When an adsorbed tungsten cluster of 4 atoms on the clean Ti-terminated TiN(111) surface (most stable cluster geometry obtained, surface reaction not included) is calculated with RPBE (remark: the same calculation in r2SCAN+rVV10 missed its lab check; the program warned about an electronic state; the slab's magnetism may be an artefact), the island binding energy per atom with respect to well-separated adatoms (> 0 if bound) is 1.20 eV, the energy required to detach a single atom from the cluster onto the bare surface as an isolated adatom is 1.71 eV, the formation energy per atom with respect to bulk metal is 1.37 eV, the energy released per atom on forming the adsorbed cluster from free gas-phase atoms (positive if exothermic) is 6.29 eV and the energy cost of dividing into two surface-bound clusters with 2 and 2 atoms is 1.57 eV.

When an O atom (bonded to 3 In and 1 Zn; 3.49 Å from the defect) at interstitial H (charge +1; as a hydroxyl; nearest metals Zn at 2.3 Å, In at 2.6 Å, In at 2.7 Å, In at 2.8 Å and In at 2.8 Å) in In-Zn-O in the amorphous phase (In:Zn at. ratio 2:1) is calculated with r²SCAN (remark: such values missed their lab check; a learned potential made the glass), the C_Q(¹⁷O) is -2.75 MHz and the electric-field-gradient (EFG) asymmetry η is 0.70.

We ran HSE06-D3(BJ)//r2SCAN+rVV10 on the reaction GeH3CH3(g) → GeH2CH3* + H* (dissociative adsorption) at neighbouring atoms of two dimers in one row (bare Si and bare Si) on bare silicon (001) wafer surface, 2×1 reconstructed (2.36 nm² surface cell) (remark: not checked against measurements; other bonds change too; the product isn't quite the equation's) and found that its reaction energy relative to the separated reactants is -2.08 eV.

When N at an interstitial site in Al3Sc (scandium trialuminide) in Pm-3m (NH3/H2 atmosphere at 1 bar per gas, in the absence of compound formation) is calculated with r2SCAN+rVV10 on rescaled r2SCAN geometries (remark: not checked against measurements; beyond the dilute limit, so only a formal value), the log10 of the nitrogen solubility (atoms per host atom) at 100 °C is 2.6, the log10 of the nitrogen solubility (atoms per host atom) at 400 °C is 2.0 and the log10 of the nitrogen solubility (atoms per host atom) at 800 °C is 1.9.

We ran r²SCAN on an O atom (bonded to 1 Ga and 2 Zn; 2.83 Å from the defect) at interstitial H (charge -1; as H on metal; nearest metals Zn at 1.7 Å, Zn at 1.8 Å, Zn at 2.6 Å, Zn at 3.3 Å and Zn at 3.3 Å) in amorphous Ga-Zn oxide (Ga:Zn = 1:5) (remark: not checked against measurements; a learned potential made the glass; usually not the lowest form at this charge; without the cell's charged background, about 0.2 eV higher per unit of positive charge; with the core hole its sign may differ) and found that its initial-state O 1s core-level binding energy shift relative to the O average in the defect-free film is -0.41 eV and its O 1s BE shift (initial state only, same atom, defective minus pristine) is -0.20 eV.

When the gas-phase reaction Li(thd) → Li + thd (thd: 2,2,6,6-tetramethyl-3,5-heptanedionato) is calculated with a collision-limit estimate on ωB97M(2)//PBE0-D3(BJ) (remark: not checked against measurements), the upper bound on log10(k∞/s⁻¹) at 200 °C is -35.4, the upper bound on log10(k∞/s⁻¹) at 300 °C is -26.0 and the upper bound on log10(k∞/s⁻¹) at 400 °C is -19.5.

We ran PBE0-D3(BJ) on the gas-phase reaction ReF5 → ReF4 + F and found that its bond-breaking enthalpy at 298 K is 376.1 kJ mol⁻¹ and its reaction entropy ΔSr (298 K, 1 bar) is 134 J/(mol K).

We ran r2SCAN+rVV10 on Y-doped wurtzite Al0.67Sc0.33N with Y on 16.7% of cation sites ((0001) film, εxx = εyy = -3%, single SQS cell (Al24Sc16Y8N48)) (remark: this method missed its lab check) and found that its basal-plane high-frequency permittivity ε∞,11, 3 ∥ c is 5.39 and its ε∞ parallel to c is 5.53.

When P on the Si site at the coincidence interface between tetragonal MoSi2(110) and Ti-terminated TiN(111) (1 solute per 0.71 nm², 4:9 surface unit cell match, twist angle 0.1°, TiN strain 0.9% and 0.6%) is calculated with r²SCAN (remark: not checked against measurements; an idealized interface, with no sites tried inside the TiN), the impurity segregation energy at the most favourable site with respect to a substitutional lattice site in bulk MoSi2 (negative = exothermic) is -0.65 eV.

When the gas-phase ion-pair formation e⁻ + P(NMe2) → P⁻ + NMe2⁺ + e⁻ is calculated with r2SCAN-D4//ωB97X-D3(BJ) (remark: not checked against measurements; a ground state's spin is unsure; the ion is taken intact, though it has a lower isomer), the thermodynamic energy threshold E_thr at 0 K is 10.51 eV.

We ran r2SCAN+rVV10//rev-vdW-DF2 on MoF6 (molybdenum hexafluoride) in Pnma (remark: not checked against measurements; has imaginary modes) and found that its harmonic formation enthalpy at 298 K relative to solid Mo and gaseous F2 at 1 bar is -2.686 eV/atom.

When amorphous gallium zinc oxide (Ga:Zn = 2:1 in atomic ratio) with interstitial hydrogen (independent structural model 3 with 168 atoms) is calculated with HSE06 (relaxed in HSE06) (remark: a learned potential made the glass; the activation energy is too high, to judge by measurements), the Em (long-range, from the deepest site), q = +1 is 1.43 eV.

When the reaction Ru(PF3)* → Ru* + PF3* on Ru(0001) precovered with 5.9 CO per nm² (surface cell area 1.02 nm²) is calculated with rev-vdW-DF2 (remark: this method puts whole depositions too far uphill), the reaction energy relative to isolated adsorbed species, without coadsorbate interactions is -0.05 eV.

We ran RPBE//rev-vdW-DF2 on the step in which adsorbed N2H4 and adsorbed Cl react to give adsorbed NH2NH and adsorbed HCl on Mo(111) (remark: freeing the products takes more than this barrier; a reactant or product has no intact minimum) and found that its Ea relative to separately adsorbed reactants is 1.31 eV.

We ran HSE06 on r2SCAN geometries on a Ga atom (bonded to 5 O; 3.33 Å from the defect) at interstitial H (charge +1; as a hydroxyl; nearest metals Ga at 2.4 Å, Ga at 2.5 Å, In at 2.7 Å, Ga at 2.8 Å and Ga at 3.0 Å) in In-Ga-O in the amorphous phase (In:Ga at. ratio 1:5) (remark: such values missed their lab check; a learned potential made the glass) and found that its C_Q (e²qQ/h) of ⁷¹Ga is 13.4 MHz.

We ran B3LYP-D4/C-PCM on the transition state in the aqueous cleavage of the Si-O bond of Si(CH3)-O at a corner of the cage Si4O6, whose other corners bear H (a cluster model of a low-k organosilicate) by water (helped by H3PO4) (3 further explicit waters, etchant at 1 mol/L, direct path with no adduct; at this point: Si-O forms, Si-O breaks and 4 H transfers) and found that its d(Si–O) for the bond to the leaving group is 2.052 Å, its magnitude of the imaginary frequency ν‡ is 413 cm-1, its interatomic distance r(Si-O) for the developing bond is 1.880 Å and its angle between the forming bond and the leaving-group bond is 179 deg.

We ran a mean-field microkinetic model on r2SCAN+rVV10//rev-vdW-DF2 (worse than guessing on published processes) on thermal ALD of Rh on Rh(111) using Rh(C2H4)2(acac) and CH3CH(CH3)OH (doses: 10 Pa for 2 s then 100 Pa for 10 s, with 5 s purges, acac: acetylacetonate) (remark: this model missed its lab check; the model has no sink for the precursor's carbon, so any that stays limits growth; saturation is unsure, as dense layers rebuild the surface; the slab's lower magnetic state isn't used; no growth of Rh, with solid C favoured; that may be false, as this functional puts deposition too far uphill) and found that its net growth per cycle (GPC) of Rh at 100 °C is 0.00 atoms/nm², its net growth per cycle (GPC) of Rh at 200 °C is 0.00 atoms/nm², its net growth per cycle (GPC) of Rh at 300 °C is 0.00 atoms/nm² and its net growth per cycle (GPC) of Rh at 400 °C is 0.021 atoms/nm².

When a defect pair of N at the O position and N at the O position in monoclinic zirconia (charge +4, at a 3-fold site of O, C1 symmetry, local vibrational mode: the only one, mainly a stretch of N-N) is calculated with HSE06 at r2SCAN's lattice (remark: its lab check passed, but had no case like this), the ν_harm is 2409 cm-1.

When AlN in P63mc (wurtzite structure, in shear on (10-11) along [-12-10], other stresses relaxed) is calculated with RPBE, the shear component of the Cauchy stress at an imposed shear strain of 21% is 19.7 GPa, the shear component of the Cauchy stress at an imposed shear strain of 24.5% is 20.9 GPa and the shear component of the Cauchy stress at an imposed shear strain of 28% is 20.2 GPa.

When an O atom (bonded to 2 Ga and 2 Zn; to 2 Ga and 1 Zn without the defect; 3.76 Å from the defect) at interstitial H (charge +1; as a hydroxyl; nearest metals In at 2.5 Å, Zn at 2.6 Å, Zn at 2.8 Å, Ga at 2.9 Å and Zn at 3.2 Å) in a-InGaZnO4 at a low density of 5.53 g/cm³ is calculated with HSE06 on r2SCAN geometries (remark: such values missed their lab check; a learned potential made the glass), the C_Q(¹⁷O) is 4.16 MHz.

When H at an interstitial site in amorphous In-Ga-Zn oxide (In:Ga:Zn = 2:1:3 at. ratio) (independent structural model 7 with 162 atoms) is calculated with HSE06 (relaxed in HSE06) + transition-state theory with r2SCAN prefactors (remark: a learned potential made the glass; the activation energy is too high, to judge by measurements), the log10 D_eff [cm²/s] (T = 100 °C, EF = CBM, trapping at q = -1) is -18.1, the log10 D_eff [cm²/s] (T = 200 °C, EF = CBM, trapping at q = -1) is -14.6, the log10 D_eff [cm²/s] (T = 300 °C, EF = CBM, trapping at q = -1) is -12.3 and the log10 D_eff [cm²/s] (T = 400 °C, EF = CBM, trapping at q = -1) is -10.7.

We ran B2GP-PLYP-D3(BJ)//ωB97X-D3(BJ) on gaseous PHMe2 (name: dimethylphosphine) (remark: not checked against measurements) and found that its ionization energy (adiabatic) is 8.17 eV.

When SiCl3/MoSi2(10-11) (hexagonal phase, Si termination) is calculated with rev-vdW-DF2 (remark: this method missed its lab check), the formation energy relative to HCl(g), SiH4(g) and H2(g) is -3.07 eV.

We ran r²SCAN on Sc2RuIn in P4/mmm (structure optimized with r2SCAN) and found that its vF (Fermi-surface average) is 6.91 ×10⁵ m/s.

When a neutral Ti atom interacting with a neutral Sr atom in vacuum (lowest electronic state found, positive when Sr carries the partial positive charge) is calculated with scalar-relativistic r2SCAN, the permanent dipole moment (PDM) at R = 0.25 Å is 0.60 D, the permanent dipole moment (PDM) at R = 0.3 Å is 1.78 D, the permanent dipole moment (PDM) at R = 0.35 Å is 0.24 D, the permanent dipole moment (PDM) at R = 0.4 Å is 2.60 D, the permanent dipole moment (PDM) at R = 0.45 Å is 2.41 D and the permanent dipole moment (PDM) at R = 0.5 Å is 2.22 D.

We ran r2SCAN+rVV10 on columnar-ordered B-substituted wurtzite AlN (B on 16.7% of cation sites, filled columns parallel to the c axis) (supercell of Al40B8N48, σij = 0 for all components) and found that its volume per cation is 19.06 Å^3, its ratio of the c to the a lattice parameter is 1.596 and its mean wurtzite internal parameter u is 0.3831.

When Pca2₁ Hf0.5Zr0.5O2 with Y on 6.25% and Ta on 6.25% of the cation sites (zero stress, single Hf14Zr14Y2Ta2O64 SQS, single domain, axis 1 ∥ long axis, axis 3 ∥ P (fluorite reference)) is calculated with GGA-PBEsol (remark: not checked against measurements), the elastic stiffness constant C44 is 84 GPa, the elastic stiffness constant C55 is 85 GPa and the elastic stiffness constant C66 is 123 GPa.

We ran HSE06-D3//r2SCAN+rVV10 on OH adsorbed on the clean m-HfO2(-111) surface (undissociated, 0.76 molecules/nm²) (remark: not checked against measurements) and found that its ΔE_ads (negative means binding) is -1.78 eV.

When one Ca atom on defect-free freestanding single-layer 1H-MoS2 is calculated with rev-vdW-DF2 on r2SCAN+rVV10 geometries (remark: not checked against measurements; assumes that the spin changes freely), the energy barrier for passing through the monolayer from the landing site is 6.24 eV.

We ran scalar-relativistic MP2 on a system of two uncharged Xe atoms in free space (lowest-lying state found, measured from the free-atom dissociation limit) (remark: the same calculation in r2SCAN missed its lab check on noble gases' repulsion below 80 eV) and found that its interaction energy at a separation of 3.75 Å is 0.037 eV and its interaction energy at a separation of 4 Å is -0.007 eV.

When the gas-phase reaction Al(CH3)3 + cyclo[NHSiH2NHSiH2] → Al(cyclo[NSiH2NHSiH2])(CH3)2 + CH4 (second reactant: a molecular model of a silazane ring of two Si; surface modeled: silicon nitride) is calculated with r2SCAN-D4//ωB97X-D3(BJ) (remark: not checked against measurements; a structure keeps a stray imaginary mode), the enthalpy of activation at 298 K (singlet pathway, from separated reactants) is -14.8 kJ mol⁻¹.

When a vacancy on the O sublattice in wurtzite beryllium oxide (lowest-energy structure taken separately for each charge) is calculated with HSE06 (remark: not checked against measurements), the CTL (+1/0) referenced to the valence band edge, cell volume changed hydrostatically by -1.5% is 3.960 eV, the CTL (+1/0) referenced to the valence band edge, cell volume changed hydrostatically by +1.5% is 4.114 eV, the (+1/0) charge transition level above the VBM at -2% biaxial strain in the (001) plane is 3.857 eV, the (+1/0) charge transition level above the VBM at +2% biaxial strain in the (001) plane is 4.109 eV, the ε(+1/0) − E_VBM under [100] uniaxial stress at -1% strain is 4.010 eV and the ε(+1/0) − E_VBM under [100] uniaxial stress at +1% strain is 4.050 eV.